Compound	Theory	Interfacial work of separation [J m⁻²]	Smallest cross-interface atomic separation [angstrom]	Interface dipole Δ [eV]
F-43m SiC(110)/Pnma LaYO3(001) junction	r²SCAN+rVV10	2.36	1.66	2.29